Simulation summary

Q: What does rVV10 give for monoclinic Ta2PtS4Se2 (C2/m, monoclinic)?
A: The electronic DOS in a window of about ±0.4 eV centered on the Fermi energy is 0.161 states/eV per atom, the G_VRH is 22.13 GPa, the VRH Young's modulus is 57.10 GPa, the largest normal-mode wavenumber at the simulation cell's Brillouin-zone center is 352.6 cm⁻¹ and the isotropic Poisson ratio (VRH) is 0.290.

Q: What does optB88-vdW give for a neutral Si-on-Sn antisite (Si(Sn)) (site 2 of 4) in monoclinic ordered Sn0.4Si0.1Ge0.5 (Cm, monoclinic) (30-atom cell, from the pure elements)?
A: The defect formation energy is 0.16 eV.

Q: What does DFT-LDA give for a neutral Mg vacancy (site 2 of 4) in Mg7ZnO8 (Pmmm) (32-atom cell)?
A: The net magnetic moment of the simulation cell (spin only) is 1.999 Bohr magnetons and the maximum local spin moment is 0.231 Bohr magnetons.

Task: estimate the DFT (PBEsol) result for N substituting for C (site 2 of 2) in Zr5C3Sn2 (C2/m) (1 in 9).
Answer: electronic DOS in a window of about ±0.4 eV centered on the Fermi energy 0.334 states/eV per atom

Task: estimate the HSE06 hybrid DFT result for a neutral Ir vacancy (V(Ir)) (12-fold site) in C14 Ir2Mg (36-atom cell, Ir-rich) (remark: doubtful: it includes the strain energy of another functional's geometry).
Answer: defect formation energy 1.25 eV

Q: What does HISS give for a (100) slab of orthorhombic SnAg2S2Te (Cmc21, orthorhombic) (12.3 Å film) (remark: doubtful: it includes the strain energy of another functional's geometry)?
A: The specific surface energy is 0.18 J m-2.

Q: What does PET-MAD-S 1.6 (machine-learned potential) give for LaYPo2 (P4/mmm)?
A: The average volume per atom is 33.9 A^3/atom.

Q: What does r2SCAN meta-GGA give for tetragonal GaGe2Sb (I-42d, tetragonal)?
A: The lattice parameter along the a axis is 5.918 angstrom, the lattice parameter c is 11.89 angstrom, the mass density is 5.371 g cm⁻³, the avg. NN distance r_NN is 2.520 angstrom and the smallest interatomic separation is 2.470 angstrom.

Task: estimate the r2SCAN+rVV10 result for monoclinic CrPtNi3 intermetallic (C2/m, monoclinic).
Answer: electronic DOS in a window of about ±0.2 eV centered on the Fermi energy 1.416 states/eV per atom

Task: estimate the rev-vdW-DF2 result for a Hf-for-Zr substitution (Hf(Zr)) in monoclinic zirconium tantalum tungsten carbide (Zr2Ta2WC5) (C2/m, monoclinic) (1 in 6).
Answer: electronic DOS in a window of about ±0.4 eV centered on the Fermi energy 0.280 states/eV per atom

Q: What does r2SCAN meta-GGA give for a (110) slab of tetragonal Ta3Nb4Mn intermetallic (P4/mmm, tetragonal) (4.5 Å film) (remark: doubtful: the cells may be in different spin or electronic states, so their differences needn't come from the stated change)?
A: The electronic DOS in a window of about ±0.2 eV centered on the Fermi energy is 0.995 states/eV per atom.

Q: What does r2SCAN meta-GGA give for an Y-for-Ba substitution (Y(Ba)) in monoclinic barium bismuthate (C2/m, monoclinic) (1 in 6)?
A: The computed largest energy gap near the Fermi level is 0.279 eV and the computed highest occupied to lowest unoccupied eigenvalue gap is 0.000 eV.

Task: estimate the HSE06 hybrid DFT result for a Li-for-Cu substitution (Li(Cu)) in L10 CuAu (1 in 16).
Answer: ΔE_sub -0.91 eV

Q: What does PBEsol+SOC give for the (100) surface of Ni2MnGa (I4/mmm) (3.7 Å film)?
A: The magnetic moment is 1.13 Bohr magnetons per atom.

Q: What does r2SCAN meta-GGA give for rhombohedral ordered Ba3Mo0.5W0.5O6 (R-3, rhombohedral)?
A: The average volume per atom is 18.5 A^3/atom.

Task: estimate the r2SCAN meta-GGA result for a neutral Cd vacancy (V(Cd)) (site 4 of 8) in monoclinic ordered CdSe0.625Te0.375 (Pm, monoclinic) (32-atom cell, from the pure elements).
Answer: defect formation energy 3.26 eV

Q: What does MS-PBEl give for a neutral Zn-on-Si antisite (Zn(Si)) in trigonal yttrium palladium zinc silicide (Y3PdZn3Si2) (P31m, trigonal) (27-atom cell)?
A: The electronic DOS in a window of about ±0.4 eV centered on the Fermi energy is 0.446 states/eV per atom.

Q: What does r2SCAN meta-GGA give for an Au-for-Ge substitution (Au(Ge)) (6-fold site) in tetragonal Ge3N4 (germanium nitride) (I41/amd, tetragonal) (1 in 12)?
A: The lattice parameter along the a axis is 5.867 angstrom, the lattice parameter c is 8.278 angstrom, the average nearest-neighbor distance at the 6-coordinate dopant site is 2.112 angstrom and the per-atom volume change ΔV/V_0 is 2.462 %.

Q: What does rMS-RPBEl give for a neutral Ni-on-Ir antisite (Ni(Ir)) in orthorhombic HfIrRhNi intermetallic (Pmmm, orthorhombic) (32-atom cell)?
A: The electronic DOS in a window of about ±0.4 eV centered on the Fermi energy is 0.797 states/eV per atom.

Task: estimate the rMS-RPBEl result for La3Co2Ga3 (C2/m).
Answer: computed band gap E_g 0.00 eV

Task: estimate the HSE06 hybrid DFT result for a neutral Ba vacancy (V(Ba)) in tetragonal barium copper antimonide (BaCu2Sb2) (P4/nmm, tetragonal) (30-atom cell, from the pure elements) (remark: doubtful: it includes the strain energy of another functional's geometry).
Answer: defect formation energy 4.26 eV

Q: What does rev-vdW-DF2 give for monoclinic tungsten molybdenum selenide (WMo2Se6) (Cm, monoclinic)?
A: The average volume per atom is 20.5 A^3/atom.

Task: estimate the r2SCAN meta-GGA result for an In-for-Ge substitution (In(Ge)) in tetragonal CdBeGeO4 (I-4, tetragonal) (1 in 5).
Answer: lattice parameter along the a axis 4.892 angstrom, lattice parameter c 7.251 angstrom, average nearest-neighbor distance at the 4-coordinate dopant site 2.025 angstrom and per-atom volume change ΔV/V_0 2.621 %

Q: What does r2SCAN+rVV10 give for a neutral Se-on-Te antisite (Se(Te)) in trigonal PtHfSe2Te2 (P-3m1, trigonal) (24-atom cell)?
A: The electronic DOS in a window of about ±0.4 eV centered on the Fermi energy is 0.151 states/eV per atom.